monoclinic Y3Mn2Ge7 in P2/m, #10, neutral yttrium antisite on the manganese site, supercell of 24 atoms by DFT-PBEsol => mean outward shift of the defect site's first shell of neighbours 0.246 Å, largest shift of a host atom 2.024 Å